| crystal | symmetry | functional | average nearest-neighbor distance at the 11-coordinate Ca site [Å] |
|---|---|---|---|
| CaGaH5 | P21 | PBEsol | 2.441 |